Computed values

PET-OMAD-S (machine-learned potential) run on orthorhombic AlCu2NbRh2Ti2 in Pmm2, #25 (remark: doubtful: it relaxed to a cell whose proportions differ from the given one's by over 8%) finished: atomic volume = 14.4 A^3/atom